Simulation summary

Calculations on the reaction O-H* + Hf(NO3)4 → O-Hf(NO3)3* + HNO3 at a full inhibitor layer of (dimethylamino)trimethylsilane (bound by SiMe3(NMe2) + H* → SiC3H9* + C2H7N; 2.5 per nm²), less one molecule per cell, on a-HfO2 with an OH site density of 6.7 sites/nm² (cell footprint 1.19 nm², gas pressure set to 10 Pa) with transition-state theory on ωB97M-V//r2SCAN+rVV10 (remark: not checked against measurements; from a constrained structure, not a true saddle; one patch of a glass that a learned potential made; the true top may be higher; with estimated vibrations) yield a log10(net TOF / s⁻¹) at 150 °C, without competing reactions of -5.1, a log10(net TOF / s⁻¹) at 250 °C, without competing reactions of -1.5 and a log10(net TOF / s⁻¹) at 350 °C, without competing reactions of 1.0. Calculations on tricarbonyl(trimethylenemethane)ruthenium adsorbed on a full inhibitor layer of pentanenitrile (bound by BuCN → C5H8N* + ½ H2; 2.8 per nm²), less one molecule per cell, on pristine TiN(100) (lateral cell area: 1.78 nm²) with r2SCAN+rVV10 yield a d(O_ads–Ti_surf), shortest of 2.15 Å, a d(C_ads–Ti_surf), shortest of 2.16 Å, a z-position of the precursor Ru relative to the top heavy atom of the undisturbed layer of -1.5 Å and an adsorbate net charge from Bader analysis of -1.11 e. With transition-state theory on r2SCAN+rVV10, we obtain for tetrakis(tert-butoxo)hafnium adsorbed on a full inhibitor layer of butanethiol (bound by BuSH → C4H9S* + ½ H2; 6.1 per nm²), less one molecule per cell, on clean (110) facet of W (lateral cell area: 1.48 nm²) (remark: not checked against measurements; the reference layer relaxed to a lower form; with estimated vibrations) an Arrhenius activation energy of molecular desorption at 250 °C of 0.82 eV, a log10 of the prefactor of molecular desorption in s⁻¹ at 250 °C of 20.8, a log10 of the molecular desorption rate constant in s⁻¹ at 150 °C of 11.0 and a log10 of the molecular desorption rate constant in s⁻¹ at 250 °C of 12.9. Calculations on the reaction MoCl5 → MoCl4* + Cl* at a full inhibitor layer of butylphosphonic acid (bound by BuPO3H2 → PC4H10O3* + ½ H2; 5.7 per nm²), less one molecule per cell, on clean (0001) facet of Ru (cell footprint 1.57 nm², gas pressure set to 10 Pa) with transition-state theory on r2SCAN+rVV10 (remark: not checked against measurements; an inhibitor lifts off the surface, over an unknown barrier; each molecule is taken to wait as the bound ion; from a constrained structure, not a true saddle; includes a rearrangement of the surface; other bonds change too; the adsorbed precursor is ionized, so this holds only at about one per cell; the inhibitors move aside, over an unknown barrier; the reference layer relaxed to a lower form; the top may be a constrained point on the way into the layer; with estimated vibrations) yield a log10(net TOF / s⁻¹) at 550 °C, without competing reactions of -0.8. With transition-state theory on ωB97M-V//r2SCAN+rVV10, we obtain for tricarbonyl(trimethylenemethane)ruthenium adsorbed on a full inhibitor layer of octylphosphonic acid (bound by OctPO3H2 + OH* → PC8H18O3* + H2O; 4.1 per nm²) on a-SiO2 with an OH site density of 4.1 sites/nm² (lateral cell area: 1.45 nm²) (remark: not checked against measurements; one patch of a glass that a learned potential made; the slab has a lower form; with estimated vibrations) an Arrhenius activation energy of molecular desorption at 250 °C of 0.55 eV, a log10 of the molecular desorption rate constant in s⁻¹ at 150 °C of 11.0, a log10 of the molecular desorption rate constant in s⁻¹ at 250 °C of 12.3 and a log10 of the molecular desorption rate constant in s⁻¹ at 350 °C of 13.1. Calculations on (cyclopentadienyl)trimethoxohafnium adsorbed on a full inhibitor layer of acetic acid (bound by AcOH → C2H3O2* + ½ H2; 6.7 per nm²) on clean (111) facet of Cu (cell footprint 1.48 nm², gas pressure set to 10 Pa) with transition-state theory on optB88-vdW//r2SCAN+rVV10 (remark: not checked against measurements; with estimated vibrations) yield a log10 of the equilibrium fractional coverage of the molecular (non-dissociated) precursor state at 250 °C, ignoring its reactions of -9.4.